Calculated properties

Crystal & Space group & Method & Width of the Fermi-level window between the doping limits [eV] \\
\hline
ZnIn2SnP4 & I-42m & derived from HSE06, and from the study of doping limits (r²SCAN+rVV10, against HSE06's band edges) & 0.89 \\
HgGa4Sb4Te & R3m & derived from HSE06, and from the study of doping limits (r²SCAN+rVV10, against HSE06's band edges) & 0.37 \\
CuGa$_{2}$AsS$_{2}$ & #119 & derived from HSE06, and from the study of doping limits (r²SCAN, against HSE06's band edges) & 1.24 \\
CuHg$_{2}$AlTe$_{4}$ & #121 & derived from HSE06, and from the study of doping limits (r²SCAN, against HSE06's band edges) & 0.56 \\